First-principles data

The band of the O-H stretch of OH bonded to two Al (the lower in wavenumber of 2 such; one mode per cell) at the reacting site before the step O-H* + Ru(EtCp)2 → O-Ru(EtCp)* + EtCpH on hydroxylated α-Al<sub>2</sub>O<sub>3</sub>(0001) with a bridging OH density of 15.3 nm⁻² (computational cell 1.4 nm² in area) was studied in DFT-PBEsol, where its mean length of the bonds involved in the stretch equals 0.973 Å.
The hydrogen-vacancy pair (H<sub>i</sub>–V<sub>Si</sub>) in quartz (silicon dioxide) in P3<sub>2</sub>21, No. 154 (magnetic moment 1 μB in charge state 0 and 0 μB in charge state -1, metastable configuration in charge states 0 and -1) was studied in DFT-HSE06, where its mass-weighted lattice relaxation ΔQ between the 0 and -1 charge states equals 3.08 amu^½ Å and its largest shift in atomic position between the relaxed 0 and -1 charge states equals 0.41 Å.
Within LAK on r2SCAN geometries, an O atom (bonded to 3 In at 2.03 to 2.11 Å) (the higher in coupling of 2 such) in amorphous indium gallium oxide with an atomic In:Ga ratio of 2:1 (pristine structure from quench run 7) (remark: such values missed their lab check; a learned potential made the glass) is found to have a ¹⁷O quadrupole coupling constant (C_Q) of 5.05 MHz.
An O atom (bonded to 4 In at 2.11 to 2.22 Å) in amorphous indium gallium oxide with an atomic In:Ga ratio of 3:1 (pristine structure from quench run 7) was studied in r2SCAN with semicore states (remark: such values missed their lab check; a learned potential made the glass), where its ¹⁷O quadrupole coupling constant (C_Q) equals 0.99 MHz.